Computed values

When a loss peak (mostly the O-H stretch of weakly hydrogen-bonded OH bonded to Si; the higher in wavenumber of 2 such) in the infrared difference spectrum (after less before, reacting groups only, field normal to the surface, 20 cm-1 line width) of the step O-H* + Mo(NtBu)2(NMe2)2 → O-Mo(NtBu)2(NMe2)* + HNMe2 on SiO2(101) (α-cristobalite, 4.9 single silanols/nm²) (cell area 1.6 nm²) is calculated with r2SCAN+rVV10 (remark: such values missed their lab check in r2SCAN+rVV10; the product may have lower forms), the harmonic wavenumber is 3767 cm-1.

When the 18 O atoms (those within 4 Å of the defect) at an O vacancy with one H 2.4 Å away (charge -1; as H on metal; the missing O was bonded to 3 Ga; the metals nearest to the vacant site are Ga at 1.5 Å, Ga at 1.7 Å, Ga at 2.1 Å, Ga at 3.1 Å and Zn at 3.4 Å) in amorphous Ga-Zn-O with Ga:Zn = 5:1 is calculated with r²SCAN (remark: not checked against measurements; a learned potential made the glass; metals trap two of the electrons; without the cell's charged background, about 0.2 eV higher per unit of positive charge), the mean initial-state O 1s binding-energy shift (relative to the same atoms without the defect) is -0.13 eV.

We ran PBEsol on the band of the antisymmetric Mo-F stretch of F bonded to Hf and Mo (one mode per cell) at the reacting site after the step MoF6 → MoF5* + F* on clean monoclinic HfO2(-111) surface (cell area 1.3 nm²) (remark: not checked against measurements; other bonds also changed, which the equation doesn't show; the product may have lower forms; less sure, as it couples to atoms that were held) and found that its infrared intensity (per cell, field normal to the surface) is 1.2 km/mol.

We ran harmonic transition-state theory on r2SCAN+rVV10//rev-vdW-DF2 on CH3OH(ads) → CH2OH(ads) + H(ads) on HfN(100) with mixed Hf/N termination (remark: the same calculation in rev-vdW-DF2 missed its lab check on barriers) and found that its log10 of the forward rate constant in s⁻¹ (200 °C) is -1.7, its log10 of the forward rate constant in s⁻¹ (300 °C) is 0.7, its log10 of the forward rate constant in s⁻¹ (400 °C) is 2.4, its log10 of the backward rate constant in s⁻¹ (300 °C, per site at unit coverages) is -4.9 and its log10 of the reaction probability per collision from the gas (300 °C) is -6.8.